Computed values

PtZn$_2$In in P6$_3$/mmc, #194 by DFT-r2SCAN → avg. Bader charge (Pt) -1.34 e, avg. Bader charge (Zn) 0.36 e, avg. Bader charge (In) 0.62 e
Ba3Zn3Ga in C2/m by DFT-r2SCAN → avg. Bader charge (Ba) 1.06 e, avg. Bader charge (Zn) -0.80 e, avg. Bader charge (Ga) -0.79 e
C7H6Cl2N2S in P-1 by r²SCAN+rVV10 → avg. Bader charge (C) 0.22 e, avg. Bader charge (H) 0.28 e, avg. Bader charge (N) -1.32 e, avg. Bader charge (S) -0.15 e, avg. Bader charge (Cl) -0.23 e
La2Co2AlC in Immm by DFT-r2SCAN → avg. Bader charge (La) 1.42 e, avg. Bader charge (Co) -1.16 e, avg. Bader charge (Al) 0.87 e, avg. Bader charge (C) -1.38 e
BaRhZn$_2$Ge in P4/mmm, #123 by DFT-r2SCAN → avg. Bader charge (Ba) 1.15 e, avg. Bader charge (Rh) -0.94 e, avg. Bader charge (Zn) 0.05 e, avg. Bader charge (Ge) -0.31 e
SrLa$_2$Te$_4$ in Imma, #74 by r²SCAN+rVV10 → avg. Bader charge (Sr) 1.48 e, avg. Bader charge (La) 1.75 e, avg. Bader charge (Te) -1.24 e
RbNb4Br11 in Pmma by r²SCAN+rVV10 → avg. Bader charge (Rb) 0.88 e, avg. Bader charge (Nb) 1.37 e, avg. Bader charge (Br) -0.58 e
Li$_2$S$_5$O$_{16}$ in C2/c, #15 by DFT-r2SCAN → avg. Bader charge (Li) 0.93 e, avg. Bader charge (S) 3.91 e, avg. Bader charge (O) -1.34 e
NbFeAs in Pnma, #62 by DFT-r2SCAN → avg. Bader charge (Nb) 1.04 e, avg. Bader charge (Fe) 0.21 e, avg. Bader charge (As) -1.24 e
Tl$_2$SrO$_4$ in Pnma, #62 by DFT-r2SCAN → avg. Bader charge (Tl) 1.54 e, avg. Bader charge (Sr) 1.61 e, avg. Bader charge (O) -1.17 e
NdAg2Ge2 in I4/mmm, no. 139 by DFT-r2SCAN → avg. Bader charge (Nd) 1.58 e, avg. Bader charge (Ag) -0.25 e, avg. Bader charge (Ge) -0.54 e
VMnIrAl in F-43m, #216 by DFT-r2SCAN → avg. Bader charge (V) 1.18 e, avg. Bader charge (Mn) -0.37 e, avg. Bader charge (Ir) -2.91 e, avg. Bader charge (Al) 2.10 e
TbCo2B2 in I4/mmm, no. 139 by DFT-r2SCAN → avg. Bader charge (Tb) 1.66 e, avg. Bader charge (Co) -0.21 e, avg. Bader charge (B) -0.62 e
Fr$_2$NaNpCl$_6$ in Fm-3m, #225 by r²SCAN+U → avg. Bader charge (Fr) 0.90 e, avg. Bader charge (Na) 0.89 e, avg. Bader charge (Np) 2.09 e, avg. Bader charge (Cl) -0.79 e
Ta4RuC2 in Cmcm by DFT-r2SCAN → avg. Bader charge (Ta) 1.44 e, avg. Bader charge (Ru) -1.67 e, avg. Bader charge (C) -2.04 e
Ba3Ca2Au3 in Cmcm by DFT-r2SCAN → avg. Bader charge (Ba) 1.03 e, avg. Bader charge (Ca) 1.22 e, avg. Bader charge (Au) -1.84 e